With PBEsol at r²SCAN's lattice, we obtain for a vacancy on the nitrogen sublattice paired with a silicon-on-aluminum substitution (V(N)–Si(Al)) in aluminium nitride (Cs geometry, charge q = +1) a mean distance from Si to 3 N neighbours (for the defect's Si) of 1.800 Å.